Calculated properties

With BLYP, we obtain for In4 N3 Sb1 (Pm) a calculated E_gap of 0.00 eV.
Calculations on SrNiAuCd (R3m) (+3% biaxial strain in the (11-20) plane) with TASK yield a calculated E_gap of 0.00 eV.
Calculations on TaSbO5 (P4/n) with HSE06 yield a calculated E_gap of 3.98 eV.
Calculations on Al1 B1 P2 (Pmn2₁) with evGW0@r²SCAN yield a calculated E_gap of 1.38 eV.
With vdW-DF-cx+U, we obtain for Fe1 Hf2 Li1 O6 (R3) (constrained to the LiFeTi₂O₆ lattice) a calculated E_gap of 2.50 eV.
Calculations on Ba1 Cu1 Mg1 (P4/nmm) with r²SCAN yield a calculated E_gap of 0.00 eV.
With r²SCAN, we obtain for Al2B4As3P3 (Cm) a calculated E_gap of 0.38 eV.
With PBEsol+D3, we obtain for As2 B3 Sb1 (I4̄m2) a calculated E_gap of 0.91 eV.